a-InGaZnO$_4$ cooled at a rate of 3 × 10¹² K/s, Zn atom (bonded to 4 O; 3.16 Å from the defect) at interstitial H (charge -1; as a hydroxyl; nearest metals Ga at 2.6 Å, Ga at 2.6 Å, Zn at 3.1 Å, Zn at 3.1 Å and Zn at 3.2 Å) by HSE06 on r²SCAN geometries (remark: such values missed their lab check; a learned potential made the glass; metals trap two of the electrons, and in HSE06 such forms are almost never as stable as charge +1; includes a lasting rearrangement of the glass) => nuclear quadrupole coupling constant C_Q of ⁶⁷Zn -20.7 MHz